Calculated properties

Task: estimate the RPBE result for H diffusion along the coincidence interface of Cu(111) with Al-terminated α-Al2O3(0001) (matched at 13:4 surface cells, rotated by 13.9°, Al2O3 strained by -4.2% and -4.2%) (remark: the same calculation in r2SCAN missed its lab check; an idealized interface; the cell's two interfaces act on each other across the thin layer).
Answer: migration barrier of the interstitial H (along [-101]) 0.28 eV and migration barrier of the interstitial H (along [1-21]) 0.28 eV

Task: estimate the DFT (PBEsol) result for H diffusing along the Ir(111)/TiN(111) CSL interface (N termination) (coincidence-site match of 16:13 surface cells, θ = 13.9°, TiN strain 0.8%, 0.8%) (remark: the same calculation in r2SCAN missed its lab check; an idealized interface).
Answer: migration barrier of the interstitial H (along [-101]) 0.97 eV and migration barrier of the interstitial H (along [1-21]) 0.97 eV

Task: estimate the RPBE result for H diffusion along the Σ3 (112)[1-10] symmetric tilt grain boundary in bcc Mo (remark: the same calculation in r2SCAN missed its lab check).
Answer: migration barrier of the interstitial H (along [1-10]) 0.42 eV and migration barrier of the interstitial H (along [11-1]) 0.48 eV

Task: estimate the r2SCAN meta-GGA result for H diffusion in fcc Cu along the Σ3 (112) symmetric tilt grain boundary with tilt axis [1-10] (remark: this method missed its lab check).
Answer: migration barrier of the interstitial H (along [1-10]) 0.18 eV and migration barrier of the interstitial H (along [11-1]) 0.43 eV